DFT results

formula	space group	theory	result
In3AlSe6	Pm	at 0 K, r2SCAN+rVV10	largest clamped Pockels coefficient r 8.57 pm/V; largest clamped n³r 144.0 pm/V; clamped n³r over the permittivity along the field in the best direction 17.99 pm/V
Y₃Sb₅O₁₂	I4̄3m	at 0 K, r2SCAN	largest clamped Pockels coefficient r 3.61 pm/V; clamped n³r in the best direction 35.9 pm/V; largest clamped n³r over the permittivity along the field 1.99 pm/V
NaLiNb₂O₆	R3	at 0 K, r2SCAN+rVV10	largest clamped Pockels coefficient r 30.61 pm/V; clamped n³r in the best direction 314.3 pm/V; largest clamped n³r over the permittivity along the field 11.55 pm/V
LiWO₃(OH)·H₂O	P2₁	at 0 K, r2SCAN+rVV10	largest clamped Pockels coefficient r 27.64 pm/V; clamped n³r in the best direction 219.5 pm/V; largest clamped n³r over the permittivity along the field 13.12 pm/V